First-principles data

* amorphous SiO2 with a surface OH density of 4.1 nm⁻², band of the Si-O stretch of OH bonded to Si (mixed with the motion of the slab's own bonds; bend of OH bonded to Si; one mode per cell) at the reacting site after the step O-H* + SiHCl3 → O-SiHCl2* + HCl, simulation cell of 1.5 nm²: rev-vdW-DF2 (remark: one small patch, and a learned potential made the glass; the product may have lower forms) mean bond length ⟨r⟩ of the stretching bonds 1.641 Å
* surface-hydroxylated m-HfO2(-111) (2.3 OH_t and 2.3 OH_br per nm²), Hf atom (in C4H13HfN2; bonded to H and 2 N, and to 2 O of the surface) of the adsorbed product of the step O-Hf(NMe2)3* → O-HfH(NMe2)2* + MeN=CH2 (earlier: Hf(NMe2)4 binds at O-H and loses NMe2 as HNMe2), surface coverage 0.76 nm⁻²: r2SCAN ΔSCF on r2SCAN+rVV10 geometries (remark: not checked against measurements; the product may have lower forms; less sure for a transition metal in a compound) Hf 4f7/2 core-level shift referenced to Hf bound to 4 N in gaseous TDMAH 0.38 eV, initial-state part of the Hf 4f7/2 shift (relative to Hf bonded to 4 N in gaseous Hf(NMe2)4) 1.26 eV, final-state (screening) part of the Hf 4f7/2 shift (relative to Hf bonded to 4 N in gaseous Hf(NMe2)4) -0.88 eV
* the gas-phase reaction HfCpCl3 + SiH(OSiH3)3 → HfHCpCl2 + SiCl(OSiH3)3, second reactant: a molecular model of a hydride; surface modeled: silica: PBE0-D3(BJ)//ωB97X-D3(BJ) (remark: not checked against measurements) Δ_rH(298 K) 86.3 kJ/mol
* amorphous WO3 with 4.1 OH/nm² (model of the native oxide on W), reaction Hf(NMe2)4 → Hf(NMe2)3* + NMe2* (Hf(NMe2)4 = tetrakis(dimethylamido)hafnium), supercell area of 1.46 nm²: HSE06-D3(BJ)//r2SCAN+rVV10 (remark: not checked against measurements; one patch of a glass that a learned potential made) final-state energy with products adsorbed, relative to reactants at infinite separation -1.94 eV
* a 6-atom Au cluster on TiN(111), with a full layer of NH in the places of the next N, unreacted with the surface: r2SCAN+rVV10 (remark: this method missed its lab check; a larger cell may hold a lower, longer shape; an idealized termination) energy of the heaped or upright form less the flat-lying form 0.10 eV
* oxygen vacancy in a TaN(001)/a-HfO2/TaN(001) electrode stack, in a-HfO2, 5.7 Å from the outermost atomic plane of the electrode at interface 1, coordinated by 4 Hf, 8.0×10¹³ cm⁻²: LAK (remark: one site in one model; not checked against measurements) E_f at the electrode's E_F (O2 molecule reference) 6.08 eV, reaction energy for O scavenging from this site by the electrode, interstitial incorporation in its interior (negative = exothermic) 4.97 eV, gettering energy of this site's O at pre-existing N vacancies in the electrode (negative = favorable) 4.69 eV, ΔE_seg of O from this site to the nearer interface (negative = favourable) 0.81 eV
* RuSi (No. 221), freestanding 0.93-nm-diameter nanowire oriented along the [100] direction, 16-atom Ru8Si8 repeat unit: PBEsol on rescaled r2SCAN geometries (remark: functionals differ widely on its moments; its moments gain little, and may vanish with more k-points) g(E_F), electronic density of states per atom at the Fermi level 0.792 states/(eV atom)
* gas-phase reaction SiH3OC(CF3)(CHC(CF3)(O)) → SiHOC(CF3)(CHC(CF3)(O)) + H2: transition-state theory on ωB97M(2)//ωB97M-V with Lindemann falloff (remark: the same calculation in ωB97M-V missed its lab check on main-group rates) log10 k (s⁻¹) at 300 °C in 100 Pa N2 -11.4
* oxidative attack of aqueous HO2⁻ on the Ge–Si bond of the Ge(SiH3)2(OH)–SiH3 cluster model of SiGe, microsolvated by 3 additional H2O, c(etchant) = 1 mol/L, oxidation in multiple steps: LC-ωPBE-D3(BJ)/SMD//B3LYP-D4 (remark: this method missed its lab check; ωB97M-V's barriers for Ge and SiGe are far above those from measured etch rates) activation free energy at 25 °C (largest rise from the reactants or any earlier minimum) 76.8 kJ/mol, log10 k (Eyring, per bond, k in s⁻¹, 25 °C, 1 M etchant) -0.7
* amorphous InGaZnO4, O atom (bonded to 2 Ga and 1 Zn; to 1 In, 2 Ga and 1 Zn without the defect; 2.67 Å from the defect) at an O vacancy (charge +2; the missing O was bonded to 2 Ga and 1 Zn; nearest metals Ga at 2.3 Å, Zn at 2.6 Å, Ga at 3.0 Å, Ga at 3.4 Å and Zn at 3.4 Å): r2SCAN (remark: such values missed their lab check; a learned potential made the glass) ¹⁷O C_Q 5.08 MHz, electric field gradient asymmetry parameter 0.37
* tetragonal P42/nmc phase of ZrO2 with Ge on 3.12% of the cation sublattice and charge-uncompensated vacancies on 3.12% of the O sublattice, zero pressure, one Zr31GeO62 SQS: r2SCAN+rVV10 calculated density 6.025 g/cm³, ω_eff of the polar phonons 221 cm⁻¹
* Ti solute at the Σ3 (111)[1-10] STGB in fcc Al, substituting for Al on the boundary plane, one solute atom per 0.83 nm²: r2SCAN (remark: this method missed its lab check; may depend on the cell's size) E_seg relative to a substitutional site in bulk Al (negative if bound) 0.00 eV
* vapor-phase conversion of CuCl into CuH(CH3O)Cl via CH3OH oxidative addition: PBE0-D3(BJ)//ωB97X-D3(BJ) (remark: the same calculation in ωB97M-V missed its lab check on activation energies) ΔH‡(298 K) relative to separated reactants on the triplet surface 244.8 kJ/mol
* CNH2* dissociation into NH2* and C* on W(110): r2SCAN+rVV10//rev-vdW-DF2 (remark: the same calculation in rev-vdW-DF2 missed its lab check) E_a from the adsorbed reactant 0.95 eV
* Ir(Sc) Σ11 (113)/[1-10] symmetric tilt grain boundary, fcc Ir host with Sc at the boundary, solute coverage of one atom per 0.86 nm²: PBEsol (remark: only its sign in r2SCAN was checked against measurements) Δ(2γ_int) per solute atom in the Rice-Wang model, solute at its most stable site on either fracture surface (negative = embrittling) -0.81 eV
* gaseous MoCp(CO)2, name: dicarbonyl(cyclopentadienyl)molybdenum: B2GP-PLYP-D3(BJ)//ωB97X-D3(BJ) (remark: not checked against measurements) EA_vert 1.61 eV, electron affinity E(optimized neutral) − E(optimized anion) 1.86 eV
* reaction CF3OCF=CF2(g) + e⁻ → CF2OCFCF2⁻(g) + F(g), parent molecule: perfluoro(methyl vinyl ether): r2SCAN-D4//ωB97X-D3(BJ) (remark: not checked against measurements) thermodynamic threshold (T = 0 K) 3.34 eV
* gas-phase dissociative electron attachment e⁻ + La(OMe)3 → La(OMe)2 + OCH3⁻: r2SCAN-D4//ωB97X-D3(BJ) (remark: not checked against measurements) thermodynamic threshold (T = 0 K) 2.98 eV
* isolated B⁰–V⁰ atom pair, for the lowest-energy unrestricted determinant found: scalar-relativistic ωB97M-V (remark: unlike r2SCAN's) net number of unpaired electrons at 0.125 Å 2, net number of unpaired electrons at 0.15 Å 2, net number of unpaired electrons at 0.2 Å 2, net number of unpaired electrons at 0.25 Å 2, net number of unpaired electrons at 0.3 Å 2, net number of unpaired electrons at 0.35 Å 2
* gaseous PF2Br, name: bromodifluorophosphine: ωB97X-D3(BJ) ZPE correction 0.190 eV
* Au_4 on bare Ge(100)-p(2×2) with tilted (buckled) dimers, most stable configuration found, no reaction with the surface: rev-vdW-DF2 (remark: the same calculation in r2SCAN+rVV10 missed its lab check; may include a change of the surface itself; an atom lies within the surface; rests on an intact structure that is metastable against reacting with the surface; the flat form isn't level) reaction energy for cluster(N) → cluster(N−1) + isolated adatom, all adsorbed 0.25 eV
* the gas-phase oxidative addition Mo(C6H6)(CO)2 + NH3 → MoH(C6H6)(NH2)(CO)2: transition-state theory with Eckart tunneling on PW6B95-D3(BJ)//ωB97X-D3(BJ) (remark: the same calculation in ωB97M-V missed its lab check on rates; may be far slower at low pressure; the pair may be trapped as a complex) log10 of the bimolecular rate constant in cm³/(molecule·s) at 100 °C (high-pressure limit) -19.7, log10 of the bimolecular rate constant in cm³/(molecule·s) at 200 °C (high-pressure limit) -18.4, log10 of the bimolecular rate constant in cm³/(molecule·s) at 300 °C (high-pressure limit) -17.4, log10 of the bimolecular rate constant in cm³/(molecule·s) at 400 °C (high-pressure limit) -16.7
* bare NiAl(110) surface, C atom (bonded to 3 H and Zn; one of 2 alike) of intact adsorbed ZnMe2, surface coverage 1.08 nm⁻²: r2SCAN ΔSCF on r2SCAN+rVV10 geometries (remark: not checked against measurements; at best metastable, as a reacted form is lower) core-level C 1s binding-energy shift (relative to C bonded to 3 H and Zn in gaseous ZnMe2, after adding the adsorbate-free surface's work function) -1.97 eV, initial-state part of the C 1s shift (relative to C bonded to 3 H and Zn in gaseous ZnMe2, after adding the adsorbate-free surface's work function) 0.60 eV, final-state (screening) part of the C 1s shift (relative to C bonded to 3 H and Zn in gaseous ZnMe2, after adding the adsorbate-free surface's work function) -2.57 eV
* gaseous AlCpMe2, name: (cyclopentadienyl)dimethylaluminium: r2SCAN-D4//ωB97X-D3(BJ) (remark: not checked against measurements) ionization energy without geometry relaxation 7.77 eV, AIE 7.69 eV